Simulation summary

Formula; Symmetry; Functional; Remark; Enthalpy of mixing ΔH_mix from the Fm-3m end members PbSe and PbS [meV per atom]
Pb4Se3S; Pm-3m; PET-OMAD-S (machine-learned potential); -; 8.087
Pb4SeS3; Pm-3m; DFT-LDA; -; 9.556
ordered PbSe0.5S0.5; P4/mmm; DFT-LDA; doubtful: it includes the strain energy of another functional's geometry; 13.49